DFT results

* W2RuNi, slab model of the (100) surface, about 8 Å thick ({110} on the underlying tetragonal axes), with Ir for the outermost Ni: BLYP WF 4.50 eV
* Ga3N2As (space group P3m1, no. 156), neutral arsenic monovacancy (site 1 of 2), 36-atom cell: HISS density of electronic states g(E) within roughly 0.4 eV on either side of the Fermi level 0.037 states/eV per atom